First-principles data

compound & symmetry & system & method & remark & result \\
\hline
β-MoSi$_{2}$ (10$\bar{1}$0) surface & P6$_{2}$22, No. 180 & terminated by a half-occupied layer of Si over Si, from the bulk band edges & r2SCAN meta-GGA & - & IP 4.3 eV \\
orthorhombic VO(SO$_{4}$) & - & (011) face, terminated by a half-occupied layer of O over S, a half-occupied layer of O and 2 O & r2SCAN+U & - & energy of occupied surface states above the valence band maximum 0.25 eV; direction-averaged surface stress (tensile positive) 0.7 N/m \\
ZnSO$_{4}$ (110) surface & Cmcm, No. 63 & terminated by O over S and 2 O, from the bulk band edges & r2SCAN meta-GGA & - & IP 10.2 eV \\
SrSi$_{6}$N$_{8}$ (010) surface & Imm2, No. 44 & terminated by 2 N over N & r2SCAN meta-GGA & - & perpendicular relaxation of the outermost nitrogen atoms away from the slab's central plane -0.11 Å \\
LiCa$_{2}$C$_{3}$H & P4/mbm, No. 127 & Li vacancy (VLi) & HSE06 hybrid DFT & - & (1-/0) level relative to the valence band maximum 0.00 eV; (1-/0) level's depth below the conduction band minimum 2.00 eV \\
CaV$_{4}$O$_{9}$ & P4/n, No. 85 & - & r2SCAN+U & - & minimum V–O interatomic distance 1.61 Å; minimum Ca–O interatomic distance 2.42 Å \\
PbFCl-type NdSeF (101) surface & - & terminated by Se over F & r2SCAN meta-GGA & 4f levels left out & energy of occupied surface states above the valence band maximum 0.25 eV; direction-averaged surface stress (tensile positive) 2.2 N/m \\
NbNi$_{4}$P$_{16}$ (100) surface & C2/c, No. 15 & terminated by P over P and 2 Ni & r2SCAN meta-GGA & - & E$_{vac}$ − E$_{F}$ 5.3 eV \\
wurtzite CdTe & - & Cd vacancy (VCd) & r2SCAN+rVV10 with HSE06 band edges & further charges may be stable & (0/2+) level relative to the valence band maximum 0.06 eV; (0/2+) level's depth below the conduction band minimum 1.55 eV; (2-/1-) level relative to the valence band maximum 0.68 eV; (2-/1-) level's depth below the conduction band minimum 0.94 eV \\
Y$_{4}$AsTe$_{2}$Se (111) surface & P2/m, No. 10 & terminated by 2 Y over AsTe$_{2}$Se & r2SCAN+rVV10 & - & perpendicular relaxation of the outermost yttrium atoms away from the slab's central plane -0.28 Å \\
GaN0.967P0.033 & P63mc & random alloy & r2SCAN meta-GGA & - & V/N 12 Å³/atom \\
HfS$_{2}$ (0001) surface & R$\bar{3}$m, No. 166 & terminated by S over Hf, S and S, from the bulk band edges & r2SCAN+rVV10 & - & IP 6.6 eV \\